Calculated properties

Calculations on Ba₂Pd(AsO₄)₂ (space group C2/m, monoclinic) with DFT (r2SCAN) yield a root-mean-square displacement of Ba along one axis at 0 K of 0.039 angstrom, a root-mean-square displacement of Pd along one axis at 0 K of 0.036 angstrom, a root-mean-square displacement of As along one axis at 0 K of 0.038 angstrom and a root-mean-square displacement of O along one axis at 0 K of 0.063 angstrom. With DFT (r2SCAN), we obtain for the zinc scandium chromium sulfide ZnScCrS₄ (space group Imma, orthorhombic) a volume per atom of 19.2 Å³ per atom. With r²SCAN + SOC, we obtain for conduction electrons in skutterudite RhAs₃ (remark: The undoped crystal's own electrons and holes change the coefficient by 10 μV/K or more up to 10²⁰ per cm³ at 300 K, up to 10²⁰ at 600 K and up to 10²⁰ at 900 K, and the second set's often at heavier doping and lower temperature too. Those values, of which some even have their sign reversed, hang on the gap, and on giving electrons and holes the same relaxation time. r2SCAN can close a real gap. HSE06 gives these bands a gap of 0.04 eV) a S (300 K, doping 1e+18 cm⁻³) of 16 μV K⁻¹, a S (300 K, doping 1e+19 cm⁻³) of -120 μV K⁻¹, a S (300 K, doping 1e+20 cm⁻³) of -230 μV K⁻¹ and a S (300 K, doping 1e+21 cm⁻³) of -66 μV K⁻¹. Calculations on the scandium telluride Sc₂Te₃ (space group Fddd, orthorhombic) with HSE06 + SOC yield an undoped thermopower S at 300 K with relaxation time inversely proportional to the DOS of 362 μV K⁻¹, an undoped thermopower S at 600 K with relaxation time inversely proportional to the DOS of 204 μV K⁻¹ and an undoped thermopower S at 900 K with relaxation time inversely proportional to the DOS of 149 μV K⁻¹.